DFT results

We ran PBEsol on Sr3Al [P4/mmm] and found that its bulk resistivity × MFP, directional mean is 22.47 10⁻¹⁶ Ω m², its ab-plane ρ × λ is 23.39 10⁻¹⁶ Ω m², its bulk resistivity × MFP, c direction is 20.82 10⁻¹⁶ Ω m², its Poisson's ratio νH in the Hill approximation is 0.239, its isotropic aggregate VP is 3.356 km s⁻¹ and its transverse elastic wave velocity in the polycrystal is 1.965 km s⁻¹.